At the r2SCAN on HSE06 geometries level, the Nb–Lu complex (Nb_Hf–Lu_Hf) in m-HfO2 (charge -1, spin 1/2, about C1 symmetry, nucleus: Hf with 7 O at 2.06 to 2.25 Å, 3.44 Å from the atom with the most spin) (remark: hardly checked against measurements for such a metal; the isotropic part lacks core polarization) shows an A_iso(¹⁷⁷Hf) of 8.22 MHz and a ¹⁷⁷Hf anisotropic hyperfine parameter b (A∥ = a + 2b) of -0.19 MHz. At the DD-PBE0 on HSE06 geometries level, the Ti–Mg complex (Ti_Hf–Mg_Hf) in ordered Hf0.5Zr0.5O2 (space group Pc) (polar orthorhombic phase, Hf and Zr in alternate (001) planes, charge -1, spin 1/2, about C1 symmetry, nucleus: Hf with 7 O at 2.02 to 2.28 Å, 2.28 Å from the atom with the most spin) (remark: this charge is never the stable one; the isotropic part lacks core polarization) shows an A_iso(¹⁷⁷Hf) of -14.4 MHz and a ¹⁷⁷Hf anisotropic hyperfine parameter b (A∥ = a + 2b) of -0.73 MHz. At the HSE level, a substitutional Co impurity at the Hf site (Co_Hf) in zircon-type HfSiO4 (charge 0, spin 5/2, about Cs symmetry, nucleus: Hf with 8 O at 2.08 to 2.28 Å, 3.84 Å from the atom with the most spin) (remark: hardly checked against measurements for such a metal; the isotropic part lacks core polarization) shows an A_iso(¹⁷⁷Hf) of -3.46 MHz and a ¹⁷⁷Hf anisotropic hyperfine parameter b (A∥ = a + 2b) of -0.08 MHz.